Computed values

We ran PBEsol ΔSCF on r2SCAN+rVV10 geometries on a surface O atom (bonded to H and Si, and to Hf of the adsorbate; 0.2 Å above the adsorbate-free surface's top heavy atom) beside reacted HfF4 (split into F2Hf (on O) and 2 × F (on Si)) on amorphous SiO2 after drying, with 1.4 free OH/nm² and exposed, strained Si centers (adsorbed at a surface density of 0.69 × 10¹⁴ per cm²) (remark: its lab check passed, but had no case like this; one small patch, and a learned potential made the glass; the surface is metastable, as it has a lower form; other products may be lower) and found that its core-level O 1s binding energy (from the vacuum level of the adsorbate-free surface, calibrated to one measured line) is 539.65 eV and its core-level O 1s binding-energy shift (relative to the substrate's own line) is 1.48 eV.